Calculated properties

alpha-Al<sub>2</sub>O<sub>3</sub> (R-3c, #167), (Zr<sub>Al</sub> + Si<sub>Al</sub>) complex, ground-state configuration in each charge state by DD-r2SCAN (remark: not checked against measurements) => relaxation volume ΔV<sub>rel</sub> of the 0 charge state 16.8 Å3, biaxial strain coefficient of the formation energy, (001) plane, tensile strain positive, charge state q = 0 -522 meV/%, dE_f/dε (uniaxial stress ∥ [100], tensile ε > 0, q = 0) -184 meV/%
diamond-cubic Ge (Fd-3m), B on Ge's site next to S on Ge's site, in its lowest form at each charge by HSE => relaxation volume ΔV<sub>rel</sub> of the 0 charge state -19.2 Å3, minimum dE_f/dε over defect orientations for biaxial tensile strain in the (001) plane, charge state 0 83 meV/%, largest (most positive or least negative) strain derivative of the formation energy among defect orientations, (001) biaxial tension, q = 0 128 meV/%, strain derivative of the defect formation energy for uniaxial stress along [110] (tensile strain positive), charge state 0, minimum over defect orientations -5 meV/%, maximum ∂E<sub>form</sub>/∂ε over orientations, uniaxial tension along [110] with lateral relaxation, charge state 0 88 meV/%
diamond cubic Si (Fd-3m), Sb on Si's site next to Te on Si's site, in its lowest form at each charge by HSE => relaxation volume ΔV<sub>rel</sub> of the 0 charge state 21.6 Å3, biaxial strain coefficient of the formation energy, (001) plane, tensile strain positive, charge state q = 0 -166 meV/%, strain derivative of the defect formation energy for uniaxial stress along [110] (tensile strain positive), charge state 0, minimum over defect orientations -93 meV/%, maximum ∂E<sub>form</sub>/∂ε over orientations, uniaxial tension along [110] with lateral relaxation, charge state 0 -62 meV/%
3C-SiC (F-43m), Pt on Si's site, in its lowest form at each charge by r²SCAN (remark: not checked against measurements) => relaxation volume at charge +1, Fermi level at the top of the valence band 6.2 Å3, relaxation volume of the defect with charge +1, electron chemical potential at the CBM 5.7 Å3, minimum dE_f/dε over defect orientations for biaxial tensile strain in the (001) plane, q = +1, E<sub>F</sub> at the VBM -152 meV/%, maximum dE_f/dε over defect orientations for biaxial tensile strain in the (001) plane, q = +1, E<sub>F</sub> at the VBM -51 meV/%, strain sensitivity of the defect formation energy under [110] uniaxial tensile stress, signed minimum over orientations (q = +1, Fermi level at VBM) -81 meV/%, max. dE_f/dε over orientations (uniaxial stress ∥ [110], tensile ε > 0, q = +1, E<sub>F</sub> = E<sub>VBM</sub>) -27 meV/%